Simulation summary

hybrid DFT (HSE06) run on tetragonal CaSiAs₂ (I4̄2d, No. 122) finished: ρ_calc = 3.747 g/cm^3, avg. NN distance r_NN = 2.492 Å, a = 6.816 Å, c-axis length = 8.318 Å, mean distance d_avg of the 4 nearest atoms from the Ca site = 2.972 Å
PET-OMAD-S (machine-learned potential) run on trigonal CaAs₂O₆ (P3̄1m, No. 162) finished: bulk modulus B_0 = 120 GPa
DFT (PBEsol) run on triclinic Bi₂In₂S₅O (P1, No. 1), -2.25% biaxial strain in the (010) plane finished: strain-induced change in total energy = 6.618 meV/atom, average of the two in-plane principal stresses (tension taken as positive) = -2.074 GPa
DFT (PBEsol) run on LaNbO4 (I41/amd) finished: highest zone-center phonon frequency of the computed cell = 867.1 1/cm